Within r2SCAN with spin–orbit coupling, electron carriers in Cu2InAlSe4 (I-42m) (remark: The undoped crystal's own electrons and holes change the coefficient by 10 μV/K or more up to 10¹⁸ per cm³ at 600 K and up to 10¹⁹ at 900 K, and the second set's often at heavier doping and lower temperature too. Those values hang on the gap, and on giving electrons and holes the same relaxation time. r2SCAN usually makes a gap too narrow. HSE06 gives these bands a gap of 1.14 eV) is found to have a highest power factor over relaxation time (300 K) of 1.4 ×10¹⁰ W/(m K² s), a highest power factor over relaxation time (600 K) of 6.6 ×10¹⁰ W/(m K² s) and a highest power factor over relaxation time (900 K) of 16 ×10¹⁰ W/(m K² s).
Within r2SCAN with spin–orbit coupling, electrons in SrH4P2O6 (P-1) is found to have a highest power factor over relaxation time (300 K) of 16 ×10¹⁰ W/(m K² s), a highest power factor over relaxation time (600 K) of 25 ×10¹⁰ W/(m K² s) and a highest power factor over relaxation time (900 K) of 26 ×10¹⁰ W/(m K² s).
Within r2SCAN with spin–orbit coupling, electron carriers in LaAlWO6 (P312) is found to have a highest power factor over relaxation time (300 K) of 4.6 ×10¹⁰ W/(m K² s), a highest power factor over relaxation time (600 K) of 11 ×10¹⁰ W/(m K² s) and a highest power factor over relaxation time (900 K) of 15 ×10¹⁰ W/(m K² s).
Within HSE06 with spin–orbit coupling, holes in AlNbO4 (Pbcn) is found to have a highest power factor over relaxation time (300 K) of 13 ×10¹⁰ W/(m K² s), a highest power factor over relaxation time (600 K) of 29 ×10¹⁰ W/(m K² s) and a highest power factor over relaxation time (900 K) of 39 ×10¹⁰ W/(m K² s).
Free holes in YScO3 (Imma) was studied in HSE06 with spin–orbit coupling, where its highest power factor over relaxation time (300 K) equals 5.0 ×10¹⁰ W/(m K² s), its highest power factor over relaxation time (600 K) equals 13 ×10¹⁰ W/(m K² s) and its highest power factor over relaxation time (900 K) equals 24 ×10¹⁰ W/(m K² s).
Electron carriers in Mg3CdTe4 (P-4m2) was studied in r2SCAN with spin–orbit coupling, where its highest power factor over relaxation time (with a coefficient of at least 100 microvolt per K, 600 K) equals 4.6 ×10¹⁰ W/(m K² s).
Within r2SCAN with spin–orbit coupling, holes in ZrGeO4 (I41/a) is found to have a highest power factor over relaxation time (300 K) of 26 ×10¹⁰ W/(m K² s), a highest power factor over relaxation time (600 K) of 39 ×10¹⁰ W/(m K² s) and a highest power factor over relaxation time (900 K) of 43 ×10¹⁰ W/(m K² s).
Within r2SCAN with spin–orbit coupling, electron carriers in SrGeV2O8 (C2/c) is found to have a highest power factor over relaxation time (300 K) of 16 ×10¹⁰ W/(m K² s), a highest power factor over relaxation time (600 K) of 22 ×10¹⁰ W/(m K² s) and a highest power factor over relaxation time (900 K) of 22 ×10¹⁰ W/(m K² s).
Within r2SCAN with spin–orbit coupling, holes in monoclinic HfO2 (P21/c) is found to have a highest power factor over relaxation time (300 K) of 14 ×10¹⁰ W/(m K² s), a highest power factor over relaxation time (600 K) of 29 ×10¹⁰ W/(m K² s) and a highest power factor over relaxation time (900 K) of 41 ×10¹⁰ W/(m K² s).
Electron carriers in TlC3H2S (P-1) was studied in r2SCAN with spin–orbit coupling, where its highest power factor over relaxation time (300 K) equals 10 ×10¹⁰ W/(m K² s), its highest power factor over relaxation time (600 K) equals 25 ×10¹⁰ W/(m K² s) and its highest power factor over relaxation time (900 K) equals 35 ×10¹⁰ W/(m K² s).
Within r2SCAN with spin–orbit coupling, electron carriers in Ga2Te2S (Imm2) is found to have a highest power factor over relaxation time (with a coefficient of at least 100 microvolt per K, 300 K) of 7.4 ×10¹⁰ W/(m K² s) and a highest power factor over relaxation time (with a coefficient of at least 100 microvolt per K, 600 K) of 59 ×10¹⁰ W/(m K² s).
Free holes in Ca3AlAs3 (Pnma) was studied in HSE06 with spin–orbit coupling, where its highest power factor over relaxation time (300 K) equals 3.9 ×10¹⁰ W/(m K² s), its highest power factor over relaxation time (600 K) equals 9.5 ×10¹⁰ W/(m K² s) and its highest power factor over relaxation time (900 K) equals 15 ×10¹⁰ W/(m K² s).
Electron carriers in InGa2F9 (P321) was studied in HSE06 with spin–orbit coupling, where its highest power factor over relaxation time (300 K) equals 3.0 ×10¹⁰ W/(m K² s), its highest power factor over relaxation time (600 K) equals 8.3 ×10¹⁰ W/(m K² s) and its highest power factor over relaxation time (900 K) equals 15 ×10¹⁰ W/(m K² s).
Within r2SCAN with spin–orbit coupling, electron carriers in CuC3N3H4Br (P-1) is found to have a highest power factor over relaxation time (300 K) of 13 ×10¹⁰ W/(m K² s), a highest power factor over relaxation time (600 K) of 15 ×10¹⁰ W/(m K² s) and a highest power factor over relaxation time (900 K) of 16 ×10¹⁰ W/(m K² s).
Within HSE06 with spin–orbit coupling, electron carriers in Ba7In2Se6F8 (C2/m) is found to have a highest power factor over relaxation time (300 K) of 5.1 ×10¹⁰ W/(m K² s), a highest power factor over relaxation time (600 K) of 11 ×10¹⁰ W/(m K² s) and a highest power factor over relaxation time (900 K) of 17 ×10¹⁰ W/(m K² s).
Free holes in SiAs4Se8 (F-43m) was studied in HSE06 with spin–orbit coupling, where its highest power factor over relaxation time (300 K) equals 23 ×10¹⁰ W/(m K² s), its highest power factor over relaxation time (600 K) equals 52 ×10¹⁰ W/(m K² s) and its highest power factor over relaxation time (900 K) equals 71 ×10¹⁰ W/(m K² s).